{"compound": "SnGe2", "space_group": "P-3m1", "system": "-0.5% equibiaxial strain in (0001)", "method": "DFT (r2SCAN)", "mean atomic volume [Å³ per atom]": 26.6}
{"compound": "InBiS3", "space_group": "R-3", "method": "DFT (r2SCAN)", "average electron effective mass [m_e]": 0.29}
{"compound": "BaHfAu2Ga2", "space_group": "P-6m2", "method": "PET-OMat-S (machine-learned potential)", "mean atomic volume [Å³ per atom]": 23.3}
{"compound": "SnZn2Pb4Te7", "space_group": "R3m", "system": "same cell size and shape as Pb4Cd2SnTe7", "method": "hybrid DFT (HSE06)", "calculated VBM–CBM gap [eV]": 0.00}
{"compound": "NiSrBa2O4", "space_group": "C2/c", "method": "DFT (r2SCAN)", "mean atomic volume [Å³ per atom]": 17.4}
{"compound": "Ni8La2SiGe", "space_group": "Immm", "method": "DFT-LDA", "remark": "doubtful: it includes the strain energy of another functional's geometry", "ΔEf [eV/atom]": -0.52}
{"compound": "PdZn2Ru", "space_group": "Cmmm", "method": "optPBE-vdW", "DOS near EF (about ±0.4 eV) [states/eV per atom]": 0.862}
{"compound": "AlZn2Ag4", "space_group": "Cmmm", "method": "HSE03", "calculated VBM–CBM gap [eV]": 0.00}